{"compound": "P–V pair (neutral atoms, isolated)", "system": "lowest electronic state found, classical scattering, repulsive part of the potential, vs. center-of-mass energy", "method": "scalar-relativistic CCSD(T)", "remark": "not checked against measurements; less sure, as one determinant describes the pair poorly", "transport cross-section σ_tr at E = 100 eV [Å²]": 3.10, "transport cross-section σ_tr at E = 300 eV [Å²]": 1.86, "transport cross-section σ_tr at E = 1000 eV [Å²]": 0.858, "transport cross-section σ_tr at E = 3000 eV [Å²]": 0.382}
{"compound": "an isolated pair of neutral N and Ar atoms", "system": "lowest electronic state found, classical scattering by the repulsive part of the potential, by centre-of-mass energy", "method": "scalar-relativistic Hartree-Fock", "remark": "not checked against measurements", "transport cross-section σ_tr at E = 100 eV [Å²]": 2.09, "transport cross-section σ_tr at E = 300 eV [Å²]": 1.18, "transport cross-section σ_tr at E = 1000 eV [Å²]": 0.486, "transport cross-section σ_tr at E = 3000 eV [Å²]": 0.190}
{"compound": "an isolated pair of neutral B and Ga atoms", "system": "lowest electronic state found, classical scattering by the repulsive part of the potential, by centre-of-mass energy", "method": "scalar-relativistic LDA", "remark": "not checked against measurements", "transport cross-section σ_tr at E = 100 eV [Å²]": 1.99, "transport cross-section σ_tr at E = 300 eV [Å²]": 1.07, "transport cross-section σ_tr at E = 1000 eV [Å²]": 0.484, "transport cross-section σ_tr at E = 3000 eV [Å²]": 0.193}
{"compound": "B–Sn pair (neutral atoms, isolated)", "system": "lowest electronic state found, classical scattering, repulsive part of the potential, vs. center-of-mass energy", "method": "scalar-relativistic PBE0", "remark": "not checked against measurements", "transport cross-section σ_tr at E = 100 eV [Å²]": 2.63, "transport cross-section σ_tr at E = 300 eV [Å²]": 1.47, "transport cross-section σ_tr at E = 1000 eV [Å²]": 0.683, "transport cross-section σ_tr at E = 3000 eV [Å²]": 0.289}